We ran TASK on r²SCAN geometries on GaN (space group P63mc) doped with 2.7×10²¹ cm⁻³ Zr (6.25% of the Ga sublattice) (neutral dopants arranged periodically, fixed undoped r2SCAN cell, without spin-orbit interaction) (remark: not checked against measurements; dopant states pin the Fermi level, so the carrier count is an estimate) and found that its mean energy of the lowest Zr d majority-channel level in the conduction band above the VB edge is 4.55 eV, its bottom of the lowest majority-spin Zr d level in the conduction band, above the valence band edge is 4.41 eV, its top of the lowest Zr d level in the majority-spin channel of the conduction band above the valence band maximum is 4.65 eV, its lowest majority-spin Zr d-level occupancy in the CB is 35 % and its PDOS weight on Zr of the lowest majority-spin Zr-d conduction-band level is 68 %.